DFT results

disilicon dinitride oxide (Cmc2_1, No. 36), substitutional Cr impurity at the Si site, total spin moment of 3 μB in the -3 charge state and 4 μB in the -4 charge state; HSE06 (remark: one charge is never the lowest (negative U); the same atoms are lower as another defect; the spin is unsure; an unsure charge correction; such energies were too low in their lab check); vertical photoionization energy (electron release from charge -4) 1.25 eV; vertical emission energy if radiative (hole capture at charge -4) 5.34 eV
hexagonal lanthanum sesquioxide (P-3m1, No. 164), substitutional Bi impurity at the La site, total spin moment of 0 μB in the 0 charge state and 1 μB in the -1 charge state, with a metastable structure in the 0 charge state; HSE06 (remark: one charge is never the lowest (negative U); such energies were too low in their lab check); vertical photoionization energy (electron release from charge -1) 2.66 eV